DFT results

1. InF₃(011̄2) facet, reaction In* + 3 F* + SiI4(g) → In vacancy + InF2I(g) + SiFI3(g) at a top In atom (originally bonded to 6 F), 1.17 nm² surface cell: RPBE//r²SCAN+rVV10 (remark: r2SCAN+rVV10 missed its lab check on which materials etch) overall reaction energy per atom removed 1.86 eV
2. LaF3(0001), reaction La* + 3 F* + 3 HBr(g) → La vacancy + LaBr3(g) + 3 HF(g) at a top La atom (originally bonded to 9 F), 1.33 nm² cell: ωB97M-V//r²SCAN+rVV10 (remark: r2SCAN+rVV10 missed its lab check on which materials etch) overall reaction energy per atom removed 6.48 eV
3. ZnO(s) in P63mc, etch reaction ZnO(s) + 2 CH3COOH(g) → Zn(CH3COO)2(g) + H2O(g): RPBE//r²SCAN+rVV10 (remark: only r2SCAN+rVV10 has a lab check's verdict) overall reaction energy per atom removed 0.18 eV
4. am-HfO₂ with 6.7 F per nm² of surface, reaction Hf* + 4 F* + CH4(g) → Hf vacancy + HfF3(CH3)(g) + HF(g) at a top Hf atom (originally bonded to 5 F and 1 O), 1.19 nm² surface cell: HSE06-D3(BJ)//r²SCAN+rVV10 (remark: r2SCAN+rVV10 missed its lab check on which materials etch; one patch of a glass that a learned potential made; the surface is metastable, as it has a lower form) overall reaction energy per atom removed 6.13 eV
5. β-phase ZrF₄(100), reaction Zr* + 4 F* + 2 H2(g) → Zr vacancy + ZrH2F2(g) + 2 HF(g) at a top Zr atom (originally bonded to 6 F), 1.54 nm² surface cell: r²SCAN+rVV10 (remark: this method missed its lab check on which materials etch) overall reaction energy per atom removed 8.08 eV
6. amorphous HfF4, reaction Hf* + 4 F* + 2 HNMe2(g) → Hf vacancy + HfF2(NMe2)2(g) + 2 HF(g) at a top Hf atom (originally bonded to 6 F), 1.39 nm² cell: r²SCAN+rVV10 (remark: this method missed its lab check on which materials etch; one site of one small amorphous model) overall reaction energy per atom removed 5.25 eV
7. NiCl₂(s) in R-3m, etch reaction NiCl2(s) + 2 Hdmae(g) → Ni(dmae)2(g) + 2 HCl(g) (dmae = 2-dimethylaminoethoxide): r²SCAN+rVV10 (remark: another spin state is close in energy) overall reaction energy per atom removed 2.20 eV
8. amorphous Al2O3 with 7.2 F per nm², reaction Al* + 3 F* + 3 Sn(acac)2(g) → Al vacancy + Al(acac)3(g) + 3 SnF(acac)(g) at a top Al atom (originally bonded to 2 O and 2 F), 1.11 nm² cell: ωB97M-V//r²SCAN+rVV10 (remark: r2SCAN+rVV10 missed its lab check on which materials etch; one patch of a glass that a learned potential made; the surface is metastable, as it has a lower form) overall reaction energy per atom removed 1.37 eV
9. bulk cobalt in P63/mmc, etch reaction Co(s) + 4 CO(g) → Co(CO)4(g): rev-vdW-DF2//r²SCAN+rVV10 (remark: only r2SCAN+rVV10 has a lab check's verdict) overall reaction energy per atom removed -2.30 eV
10. MgCl2(10-14), reaction Mg* + 2 Cl* + HNMe2(g) → Mg vacancy + MgCl(NMe2)(g) + HCl(g) at a top Mg atom (originally bonded to 5 Cl), 1.56 nm² cell: r²SCAN+rVV10 (remark: this method missed its lab check on which materials etch) overall reaction energy per atom removed 5.03 eV
11. AlF₃(s) in R-3c, etch reaction AlF3(s) + 2 NMe3(g) → AlF3(NMe3)2(g): ωB97M-V//r²SCAN+rVV10 (remark: only r2SCAN+rVV10 has a lab check's verdict) overall reaction energy per atom removed 0.14 eV
12. AlOF (amorphous), reaction Al* + 3 F* + Al(CH3)3(g) → Al vacancy + AlF2(CH3)(g) + AlF(CH3)2(g) at a top Al atom (originally bonded to 4 F and 2 O), 1.39 nm² cell of a rebuilt version of the surface: HSE06-D3(BJ)//r²SCAN+rVV10 (remark: r2SCAN+rVV10 missed its lab check on which materials etch; one site of one small amorphous model) overall reaction energy per atom removed 4.87 eV